crystal	symmetry	case	functional	calculated band gap [eV]
Ag2Te2S	C2/m	(010) surface, 4.2 Å film	DFT-HSE06	0.30